Simulation summary

1. wurtzite AlN (No. 186), Mn_Al, charge 0, spin 2, about C3v symmetry, nucleus: Al with 4 N at 1.89 to 1.90 Å, 4.35 Å from the atom with the most spin, mean of 3 alike: HSE06 ²⁷Al quadrupolar coupling constant 1.60 MHz, η_EFG 0.10, ∫(ρ↑ − ρ↓) dV over the atom's Voronoi cell 0.000 electrons
2. theta-Al2O3, Si_Al–N_O pair, charge +1, spin 1/2, on the Al site with 4 O at a mean 1.77 Å and the O site with 3 Al at a mean 1.79 Å, about C1 symmetry, nucleus: Al with 5 O at 1.87 to 2.00 Å and 1 N at 1.97 Å, 1.97 Å from the atom with the most spin: r²SCAN on HSE06 geometries ²⁷Al quadrupolar coupling constant 3.69 MHz, ∫(ρ↑ − ρ↓) dV over the atom's Voronoi cell -0.005 electrons